Simulation summary

[r²SCAN] ZnMn2WO6 (R3): volumetric mass density = 6.79 g/cc, signed distance to the hull of all other phases (positive above) = 55 meV atom⁻¹, cohesion energy = 5.33 eV atom⁻¹